First-principles data

Q: What does DFT (r2SCAN) give for In₂NiBa₆ in P2₁/c?
A: The quadrupole coupling size (In) is 95.3 MHz and the highest NQR line (In) is 15.7 MHz.

Q: What does DFT (r2SCAN) give for Cu₄Hf₂ScSi₄ in Immm?
A: The quadrupole coupling size (Hf) is 689 MHz, the highest NQR line (Hf) is 143 MHz, the field gradient Vzz (Cu) is -1.79 ×10²¹ V/m², the field gradient's asymmetry (Cu) is 0.47, the quadrupole coupling size (Cu) is 9.55 MHz and the highest NQR line (Cu) is 4.94 MHz.

Q: What does DFT (r2SCAN) give for AlInAg₂Pd₂Hf₂ in P4̄m2?
A: The quadrupole coupling size (Al) is 1.52 MHz and the highest NQR line (Al) is 0.457 MHz.

Task: estimate the r²SCAN+rVV10 result for Cu₂NaSbCl₆ in R3̄.
Answer: quadrupole coupling size (Cu) 51.2 MHz, highest NQR line (Cu) 25.6 MHz, field gradient Vzz (Sb) -1.39 ×10²¹ V/m², field gradient's asymmetry (Sb) 0.00, quadrupole coupling size (Sb) 18.3 MHz and highest NQR line (Sb) 5.48 MHz

Task: estimate the r²SCAN+U result for VNbO₄ in I4₁/a.
Answer: quadrupole coupling size (V) 4.42 MHz, highest NQR line (V) 0.948 MHz, field gradient Vzz (O) 1.85 ×10²¹ V/m², field gradient's asymmetry (O) 0.47, quadrupole coupling size (O) 1.14 MHz and highest NQR line (O) 0.330 MHz

Task: estimate the r²SCAN+U result for VNi₃Cs₂F₁₂ in R3̄m.
Answer: quadrupole coupling size (Ni) 30.7 MHz, highest NQR line (Ni) 15.4 MHz, field gradient Vzz (V) 10.5 ×10²¹ V/m², field gradient's asymmetry (V) 0.51, quadrupole coupling size (V) 13.2 MHz and highest NQR line (V) 2.75 MHz

Q: What does DFT (r2SCAN) give for Co₃ZrB in Pm3̄m?
A: The quadrupole coupling size (Co) is 17.8 MHz, the highest NQR line (Co) is 3.62 MHz, the field gradient Vzz (B) is 0.16 ×10²¹ V/m², the field gradient's asymmetry (B) is 0.00, the quadrupole coupling size (B) is 0.154 MHz and the highest NQR line (B) is 0.077 MHz.

Task: estimate the DFT (r2SCAN) result for Tl₃K₂CsF₆ in C2/m.
Answer: quadrupole coupling size (K) 2.30 MHz and highest NQR line (K) 1.18 MHz

Q: What does DFT (r2SCAN) give for Ru₂GaSr₆O₁₂ in C2/m?
A: The quadrupole coupling size (Ru) is 34.1 MHz and the highest NQR line (Ru) is 9.52 MHz.

Task: estimate the DFT (r2SCAN) result for ZnIr₃Ca₂ in R3̄m.
Answer: quadrupole coupling size (Zn) 24.0 MHz and highest NQR line (Zn) 7.21 MHz

Q: What does DFT (r2SCAN) give for 211 MAX phase AlNb₂C?
A: The quadrupole coupling size (Al) is 14.6 MHz, the highest NQR line (Al) is 4.37 MHz, the field gradient Vzz (C) is 0.13 ×10²¹ V/m² and the field gradient's asymmetry (C) is 0.00.

Task: estimate the DFT (r2SCAN) result for NiZnGe in I4/mmm.
Answer: quadrupole coupling size (Zn) 32.9 MHz, highest NQR line (Zn) 9.06 MHz, field gradient Vzz (Ge) -5.88 ×10²¹ V/m², field gradient's asymmetry (Ge) 0.00, quadrupole coupling size (Ge) 27.9 MHz and highest NQR line (Ge) 4.64 MHz

Q: What does DFT (r2SCAN) give for In₂ZnRh₄Y in P4/mmm?
A: The quadrupole coupling size (Zn) is 0.803 MHz and the highest NQR line (Zn) is 0.241 MHz.

Q: What does DFT (r2SCAN) give for USr₂O₂N₂ in I4/mmm?
A: The quadrupole coupling size (N) is 0.468 MHz and the highest NQR line (N) is 0.393 MHz.

Q: What does r²SCAN+U+rVV10 give for InCrSnCl6 in P312?
A: The quadrupole coupling size (Cl) is 19.6 MHz and the highest NQR line (Cl) is 11.3 MHz.

Task: estimate the DFT (r2SCAN) result for RbNaV2O6 in C2/c.
Answer: quadrupole coupling size (Na) 1.33 MHz, highest NQR line (Na) 0.756 MHz, field gradient Vzz (V) -4.51 ×10²¹ V/m², field gradient's asymmetry (V) 0.47, quadrupole coupling size (V) 5.67 MHz and highest NQR line (V) 1.19 MHz

Task: estimate the r²SCAN+rVV10 result for Bi₂InLa in P4/mmm.
Answer: quadrupole coupling size (In) 128 MHz, highest NQR line (In) 21.3 MHz, field gradient Vzz (Bi) 70.0 ×10²¹ V/m², field gradient's asymmetry (Bi) 0.00, quadrupole coupling size (Bi) 714 MHz and highest NQR line (Bi) 119 MHz

Task: estimate the DFT (r2SCAN) result for PdSr₂Ba in Pnna.
Answer: quadrupole coupling size (Sr) 26.5 MHz, highest NQR line (Sr) 4.40 MHz, field gradient Vzz (Pd) 1.93 ×10²¹ V/m², field gradient's asymmetry (Pd) 0.75, quadrupole coupling size (Pd) 30.8 MHz and highest NQR line (Pd) 8.51 MHz

Task: estimate the DFT (r2SCAN) result for LaPdPtAl in P-6m2.
Answer: quadrupole coupling size (Al) 12.1 MHz and highest NQR line (Al) 3.63 MHz

Q: What does DFT (r2SCAN) give for AlInZn₂ in R3̄m?
A: The quadrupole coupling size (In) is 168 MHz, the highest NQR line (In) is 28.1 MHz, the field gradient Vzz (Al) is -2.17 ×10²¹ V/m², the field gradient's asymmetry (Al) is 0.00, the quadrupole coupling size (Al) is 7.69 MHz and the highest NQR line (Al) is 2.31 MHz.

Q: What does r²SCAN+rVV10 give for Ba2Zr6BCl17 in I4/m?
A: The quadrupole coupling size (B) is 0.050 MHz and the highest NQR line (B) is 0.025 MHz.

Task: estimate the DFT (r2SCAN) result for Pt₂BaAs₂ in C2/m.
Answer: quadrupole coupling size (As) 101 MHz and highest NQR line (As) 53.5 MHz

Q: What does DFT (r2SCAN) give for Sr6YGa(BO3)6 in R-3?
A: The quadrupole coupling size (B) is 2.62 MHz and the highest NQR line (B) is 1.32 MHz.

Task: estimate the DFT (r2SCAN) result for ZnRu₂Sc₈ in Imm2.
Answer: quadrupole coupling size (Zn) 8.61 MHz and highest NQR line (Zn) 2.53 MHz

Task: estimate the r²SCAN+U+rVV10 result for K₂Co(CO₃)₂·4H₂O in P2₁/c.
Answer: quadrupole coupling size (Co) 102 MHz, highest NQR line (Co) 20.1 MHz, field gradient Vzz (C) 3.01 ×10²¹ V/m² and field gradient's asymmetry (C) 0.09

Q: What does DFT (r2SCAN) give for NbPdAu in I4mm?
A: The quadrupole coupling size (Pd) is 24.9 MHz and the highest NQR line (Pd) is 7.48 MHz.

Q: What does DFT (r2SCAN) give for AlZnCu₂Sr in Imm2?
A: The quadrupole coupling size (Zn) is 10.9 MHz, the highest NQR line (Zn) is 3.26 MHz, the field gradient Vzz (Al) is -1.18 ×10²¹ V/m², the field gradient's asymmetry (Al) is 0.22, the quadrupole coupling size (Al) is 4.19 MHz and the highest NQR line (Al) is 1.24 MHz.

Task: estimate the r²SCAN+U result for CaMnS₂O₈ in P3̄m1.
Answer: quadrupole coupling size (Mn) 14.6 MHz, highest NQR line (Mn) 4.38 MHz, field gradient Vzz (S) -1.90 ×10²¹ V/m², field gradient's asymmetry (S) 0.01, quadrupole coupling size (S) 3.19 MHz and highest NQR line (S) 1.59 MHz

Task: estimate the DFT (r2SCAN) result for Rh₂TiSc in P4/mmm.
Answer: quadrupole coupling size (Ti) 3.19 MHz, highest NQR line (Ti) 0.684 MHz, field gradient Vzz (Rh) 2.63 ×10²¹ V/m² and field gradient's asymmetry (Rh) 0.39

Task: estimate the DFT (r2SCAN) result for AlCu₂Ca₂ in Immm.
Answer: quadrupole coupling size (Cu) 28.6 MHz, highest NQR line (Cu) 14.5 MHz, field gradient Vzz (Al) 1.30 ×10²¹ V/m², field gradient's asymmetry (Al) 0.18, quadrupole coupling size (Al) 4.60 MHz and highest NQR line (Al) 1.37 MHz

Task: estimate the DFT (r2SCAN) result for Ga₂ZnAu₄Ca in R3̄m.
Answer: quadrupole coupling size (Zn) 7.39 MHz, highest NQR line (Zn) 2.22 MHz, field gradient Vzz (Ga) 7.88 ×10²¹ V/m², field gradient's asymmetry (Ga) 0.00, quadrupole coupling size (Ga) 32.6 MHz and highest NQR line (Ga) 16.3 MHz

Q: What does DFT (r2SCAN) give for RhMgCa in Imma?
A: The quadrupole coupling size (Mg) is 12.4 MHz, the highest NQR line (Mg) is 3.41 MHz, the field gradient Vzz (Rh) is -11.2 ×10²¹ V/m² and the field gradient's asymmetry (Rh) is 0.74.